Compound & Space group & Case & Method & Remark & Result \\
\hline
Zr$_5$Cr & No. 65 & - & PBEsol & doubtful: it relaxed to a cell whose proportions differ from the given one's by over 8% & DOS within ~0.2 eV of E$_F$ 1.323 states/eV per atom; spin polarization around the Fermi energy -11.20 %; VRH shear modulus G 34.58 GPa; VRH Young's modulus 93.45 GPa; maximum local spin moment 0.342 Bohr magnetons; Poisson's ratio (Voigt–Reuss–Hill average) 0.351 \\
Rh$_2$PdAl$_3$ & No. 123 & - & HSE06 & - & DOS within ~0.2 eV of E$_F$ 0.228 states/eV per atom \\
ScTiNbAu & No. 99 & - & HSE06 & - & DOS within ~0.2 eV of E$_F$ 0.906 states/eV per atom \\
Zr$_3$STe$_5$ & No. 156 & - & r2SCAN+rVV10 & - & DOS within ~0.2 eV of E$_F$ 0.199 states/eV per atom; VRH shear modulus G 19.86 GPa; VRH Young's modulus 48.30 GPa; elastic stiffness coefficient c$_{11}$ 81.58 GPa; elastic stiffness coefficient c$_{12}$ 17.42 GPa; elastic stiffness coefficient c$_{13}$ 10.72 GPa \\
HfSeTe & No. 164 & - & r2SCAN+rVV10 & - & DOS within ~0.2 eV of E$_F$ 0.205 states/eV per atom \\
PtAgCu & P3m1 & - & AM05 & - & DOS within ~0.2 eV of E$_F$ 0.362 states/eV per atom; mean Fermi velocity ⟨v$_F$⟩ 8.356 10⁵ m/s \\
PdRhIn2 & Fm-3m & - & LDA (VWN) & - & DOS within ~0.2 eV of E$_F$ 0.544 states/eV per atom; mean Fermi velocity ⟨v$_F$⟩ 6.449 10⁵ m/s \\
YPd2Si2 & I4/mmm & - & LDA & - & DOS within ~0.2 eV of E$_F$ 0.490 states/eV per atom \\
HfV$_2$N & No. 129 & - & LDA & - & DOS within ~0.2 eV of E$_F$ 0.908 states/eV per atom \\
VAu$_5$ & No. 123 & - & PBEsol & not the ground state; doubtful & DOS within ~0.2 eV of E$_F$ 0.644 states/eV per atom; VRH shear modulus G 34.61 GPa; VRH Young's modulus 97.59 GPa; elastic stiffness coefficient c$_{11}$ 227.0 GPa; elastic stiffness coefficient c$_{12}$ 147.8 GPa; elastic stiffness coefficient c$_{13}$ 166.0 GPa \\
Mg$_2$Cu & No. 194 & at the lattice parameters of Mg$_2$Pd & r²SCAN & - & DOS within ~0.2 eV of E$_F$ 0.285 states/eV per atom; direction-averaged ω$_p$ 7.283 eV; basal-plane Drude plasma energy ħω_p 7.454 eV; Drude ħω_p (c-axis component) 6.927 eV; ρ × λ (directional average) 10.61 10⁻¹⁶ Ω m²; resistivity–mean free path product in the basal plane 10.30 10⁻¹⁶ Ω m² \\
ordered Hf$_{0.5}$Ti$_{0.5}$SeTe & No. 10 & - & LDA & - & DOS within ~0.2 eV of E$_F$ 0.307 states/eV per atom \\
IrAuCu$_2$ & No. 160 & - & HSE06 & - & DOS within ~0.2 eV of E$_F$ 0.451 states/eV per atom; mean Fermi velocity ⟨v$_F$⟩ 6.161 10⁵ m/s \\
HfInSe & No. 129 & - & optB86b-vdW & - & DOS within ~0.2 eV of E$_F$ 0.416 states/eV per atom \\
Ta$_4$Mo & No. 166 & under uniaxial strain of +0.75% in the [11-20] direction & HISS & - & DOS within ~0.2 eV of E$_F$ 0.781 states/eV per atom; elastic strain energy 0.512 meV/atom; uniaxial stress (tension positive) 1.544 GPa \\
Ru$_5$Ni & No. 123 & at the lattice parameters of Fe$_5$Ni & optB88-vdW & - & DOS within ~0.2 eV of E$_F$ 1.002 states/eV per atom \\
Zr$_2$In & No. 139 & - & HSEsol & - & DOS within ~0.2 eV of E$_F$ 0.783 states/eV per atom; mean Fermi velocity ⟨v$_F$⟩ 4.372 10⁵ m/s \\
gamma-titanium aluminide & No. 123 & under uniaxial strain of -1% in the [001] direction & LDA & - & DOS within ~0.2 eV of E$_F$ 0.910 states/eV per atom; mean Fermi velocity ⟨v$_F$⟩ 3.648 10⁵ m/s; elastic strain energy 0.448 meV/atom; uniaxial stress (tension positive) -0.947 GPa \\
Sc2TeSe & R-3m & - & rev-vdW-DF2 & - & DOS within ~0.2 eV of E$_F$ 0.588 states/eV per atom; mean Fermi velocity ⟨v$_F$⟩ 3.142 10⁵ m/s \\
CaMgAgAuZn & No. 20 & - & r2SCAN+SOC & - & DOS within ~0.2 eV of E$_F$ 0.444 states/eV per atom \\
Ti5Al2 & C2/m & at 6 GPa & HISS & doubtful: the average over energy may be far from the value at the Fermi level itself, and can even change the other way & DOS within ~0.2 eV of E$_F$ 0.509 states/eV per atom \\
Ag$_2$Cu$_3$Al$_3$ & No. 155 & - & r2SCAN+SOC & - & DOS within ~0.2 eV of E$_F$ 0.298 states/eV per atom \\
V$_3$Mo$_5$ & No. 123 & - & r²SCAN & - & DOS within ~0.2 eV of E$_F$ 0.549 states/eV per atom \\
Zr$_3$Pd & No. 223 & - & HSE12s+SOC & - & DOS within ~0.2 eV of E$_F$ 0.941 states/eV per atom \\